MACE-MPA-0 (machine-learned potential) gives SnSiO4 in C2221 a volume per atom of 17.9 Å³ per atom.